DFT results

H-passivated Si(001)-(2×1), reaction GaCl3(g) + H* → GaCl2* + HCl(g) (exchange with a surface group; the two bonds swap partners) at a surface Si atom, 2.36 nm² slab cell
functional: HSE06-D3(BJ)//r2SCAN+rVV10
remark: not checked against measurements
adsorption energy before reaction (negative if bound): -0.80 eV
reaction energy (from the separated reactants to the separated products): -0.01 eV
reaction energy (from the separated reactants to the adsorbed products, before desorption): -0.41 eV
desorption energy of the gaseous product: 0.39 eV

hydroxylated α-cristobalite SiO2(101) with 4.9 single silanols per nm², reaction O-Hf(C5H5)(NMe2)2* + H2 → O-HfH(C5H5)(NMe2)* + HNMe2 (co-reactant's ligand exchange; following O-H* + HfCp(NMe2)3 → O-Hf(C5H5)(NMe2)2* + HNMe2; the grafted Hf is bonded to one O of the surface), 1.63 nm² slab cell
functional: ωB97M-V//r2SCAN+rVV10
remark: not checked against measurements
adsorption energy before reaction (negative if bound): -0.06 eV